DFT results

CaLa₂Te₄ in P2/m; r2SCAN+rVV10; electron effective mass for density of states calculations: 0.62 m_0; Nc at 300 K: 1.2e+19 cm^-3; gap to the next-higher conduction band: 0.08 eV; mh: 1.1 m_0; valence band DOS mass: 1.7 m_0; 300 K effective density of valence-band states NV: 5.5e+19 cm^-3
C₁₀H₁₂AgAsF₆N₄ in C2/c; r2SCAN+rVV10; electron effective mass for density of states calculations: 4.1 m_0; Nc at 300 K: 2.1e+20 cm^-3; gap to the next-higher conduction band: 0.05 eV; mh: 5.4 m_0; valence band DOS mass: 8.2 m_0; 300 K effective density of valence-band states NV: 5.9e+20 cm^-3
C₁₀H₈CdCl₂N₂ in C2/c; r2SCAN+rVV10; electron effective mass for density of states calculations: 4.8 m_0; Nc at 300 K: 2.6e+20 cm^-3; gap to the next-higher conduction band: 0.40 eV; mh: 2.7 m_0; valence band DOS mass: 5.6 m_0; 300 K effective density of valence-band states NV: 3.3e+20 cm^-3
C4H10Hg2O6P2 in P21/c; r2SCAN+rVV10; electron effective mass for density of states calculations: 2.5 m_0; Nc at 300 K: 1e+20 cm^-3; gap to the next-higher conduction band: 0.67 eV; mh: 5.9 m_0; valence band DOS mass: 11 m_0; 300 K effective density of valence-band states NV: 9.7e+20 cm^-3
CsCoTiSe₃ in P2₁/m; r2SCAN+rVV10; electron effective mass for density of states calculations: 1.9 m_0; Nc at 300 K: 6.4e+19 cm^-3; E(next same-spin CB) − E(lowest CB): 0.07 eV; mh: 2.6 m_0; valence band DOS mass: 4.3 m_0; 300 K effective density of valence-band states NV: 2.2e+20 cm^-3
Tl4CaCd3F12 in Im-3m; r²SCAN; electron effective mass for density of states calculations: 0.91 m_0; Nc at 300 K: 2.2e+19 cm^-3; gap to the next-higher conduction band: 0.00 eV; mh: 1.1 m_0; valence band DOS mass: 1.1 m_0; 300 K effective density of valence-band states NV: 2.7e+19 cm^-3
Zn₂InAsO₆ in C2/c; r²SCAN; electron effective mass for density of states calculations: 0.24 m_0; Nc at 300 K: 2.9e+18 cm^-3; gap to the next-higher conduction band: 2.92 eV; mh: 3.6 m_0; valence band DOS mass: 4.1 m_0; 300 K effective density of valence-band states NV: 2.1e+20 cm^-3
Rb₃Sc(OH)₆ in R-3c; r²SCAN; electron effective mass for density of states calculations: 0.53 m_0; Nc at 300 K: 9.6e+18 cm^-3; gap to the next-higher conduction band: 1.35 eV; mh: 11 m_0; valence band DOS mass: 16 m_0; 300 K effective density of valence-band states NV: 1.7e+21 cm^-3
Cs4CdCl6 in R-3c; r2SCAN+rVV10; electron effective mass for density of states calculations: 0.51 m_0; Nc at 300 K: 9.1e+18 cm^-3; gap to the next-higher conduction band: 0.72 eV; mh: 12 m_0; valence band DOS mass: 22 m_0; 300 K effective density of valence-band states NV: 2.5e+21 cm^-3
NdGaO3 in Pnma; r²SCAN; electron effective mass for density of states calculations: 0.48 m_0; Nc at 300 K: 8.5e+18 cm^-3; gap to the next-higher conduction band: 0.88 eV; mh: 3.0 m_0; valence band DOS mass: 5.8 m_0; 300 K effective density of valence-band states NV: 3.5e+20 cm^-3
Ba₃Tm₂O₅F₂ in I4/mmm; r²SCAN; electron effective mass for density of states calculations: 0.54 m_0; Nc at 300 K: 1e+19 cm^-3; gap to the next-higher conduction band: 0.12 eV; mh: 1.4 m_0; valence band DOS mass: 4.5 m_0; 300 K effective density of valence-band states NV: 2.4e+20 cm^-3
Li4CuCo5O12 in C2/m; r2SCAN+U; electron effective mass for density of states calculations: 13 m_0; Nc at 300 K: 1.2e+21 cm^-3; E(next same-spin CB) − E(lowest CB): 0.46 eV; mh: 17 m_0; valence band DOS mass: 9.9 m_0; 300 K effective density of valence-band states NV: 7.8e+20 cm^-3
Nd₂Mo₂O₇ in I4₁/a; r2SCAN+U; electron effective mass for density of states calculations: 1.1 m_0; Nc at 300 K: 2.8e+19 cm^-3; E(next same-spin CB) − E(lowest CB): 0.44 eV; absolute energy difference between the majority- and minority-spin conduction band edges: 1.33 eV; mh: 1.8 m_0; valence band DOS mass: 3.7 m_0
Bi4HgS7 in Cm; r2SCAN+rVV10; electron effective mass for density of states calculations: 0.46 m_0; Nc at 300 K: 7.8e+18 cm^-3; gap to the next-higher conduction band: 0.39 eV; mh: 0.58 m_0; valence band DOS mass: 0.87 m_0; 300 K effective density of valence-band states NV: 2.1e+19 cm^-3
Ra₂AcUO₆ in Fm-3m; r2SCAN+U; electron effective mass for density of states calculations: 0.43 m_0; Nc at 300 K: 7e+18 cm^-3; E(next same-spin CB) − E(lowest CB): 0.18 eV; valence band DOS mass: 30 m_0; 300 K effective density of valence-band states NV: 4.2e+21 cm^-3; ΔE to next VB (same spin): 1.14 eV
Fr₂OsF₆ in P-3m1; r²SCAN; electron effective mass for density of states calculations: 27 m_0; Nc at 300 K: 3.5e+21 cm^-3; E(next same-spin CB) − E(lowest CB): 0.04 eV; mh: 48 m_0; valence band DOS mass: 22 m_0; 300 K effective density of valence-band states NV: 2.6e+21 cm^-3
CrSbSe in P2₁3; r²SCAN; electron effective mass for density of states calculations: 2.5 m_0; Nc at 300 K: 1e+20 cm^-3; E(next same-spin CB) − E(lowest CB): 0.00 eV; absolute energy difference between the majority- and minority-spin conduction band edges: 0.57 eV; mh: 0.67 m_0; valence band DOS mass: 2.3 m_0
Hf₂ON₂ in P1; r²SCAN; electron effective mass for density of states calculations: 0.69 m_0; Nc at 300 K: 1.4e+19 cm^-3; gap to the next-higher conduction band: 0.57 eV; mh: 2.0 m_0; valence band DOS mass: 3.8 m_0; 300 K effective density of valence-band states NV: 1.9e+20 cm^-3
Mn(BH₄)₂ in I4₁/acd; r²SCAN; electron effective mass for density of states calculations: 2.5 m_0; Nc at 300 K: 9.8e+19 cm^-3; E(next same-spin CB) − E(lowest CB): 0.32 eV; mh: 7.4 m_0; valence band DOS mass: 5.4 m_0; 300 K effective density of valence-band states NV: 3.1e+20 cm^-3
Cs₂SnIBrCl₂ in I4mm; r2SCAN+rVV10; electron effective mass for density of states calculations: 0.79 m_0; Nc at 300 K: 1.8e+19 cm^-3; gap to the next-higher conduction band: 0.00 eV; mh: 0.25 m_0; valence band DOS mass: 0.82 m_0; 300 K effective density of valence-band states NV: 1.9e+19 cm^-3
Mn2Fe3Sb(PO4)6 in R3; r2SCAN+U; electron effective mass for density of states calculations: 20 m_0; Nc at 300 K: 2.2e+21 cm^-3; E(next same-spin CB) − E(lowest CB): 0.00 eV; absolute energy difference between the majority- and minority-spin conduction band edges: 0.10 eV; mh: 4.6 m_0; valence band DOS mass: 5.4 m_0
FrTa(AsO₄)₂ in C2/m; r²SCAN; electron effective mass for density of states calculations: 2.2 m_0; Nc at 300 K: 8.1e+19 cm^-3; gap to the next-higher conduction band: 0.68 eV; mh: 5.5 m_0; valence band DOS mass: 6.1 m_0; 300 K effective density of valence-band states NV: 3.8e+20 cm^-3
EuIBr in Pnma; r2SCAN+rVV10; electron effective mass for density of states calculations: 0.32 m_0; Nc at 300 K: 4.5e+18 cm^-3; E(next same-spin CB) − E(lowest CB): 0.61 eV; absolute energy difference between the majority- and minority-spin conduction band edges: 0.44 eV; valence band DOS mass: 43 m_0; 300 K effective density of valence-band states NV: 7.1e+21 cm^-3
NaBiSe₂ in R-3m; r2SCAN+rVV10; electron effective mass for density of states calculations: 0.28 m_0; Nc at 300 K: 3.8e+18 cm^-3; gap to the next-higher conduction band: 1.22 eV; mh: 1.0 m_0; valence band DOS mass: 6.3 m_0; 300 K effective density of valence-band states NV: 3.9e+20 cm^-3